| compound | system | method | remark | A_iso(91Zr) of the atom with the highest spin population, q = 0 [MHz] |
|---|---|---|---|---|
| H atom in an interstitial position near the boundary between orthorhombic Hf0.5Zr0.5O2(100) and amorphous SiO2 | 2.3 Å on the Hf0.5Zr0.5O2 (orthorhombic) side of interface 1, bonded to 1 oxygen at charge +1 but to 1 silicon at charge -1 | HSE06 | one site in one model; the H stays a proton, with its electrons on the stack's own atoms; this method missed its lab check | 86.4 |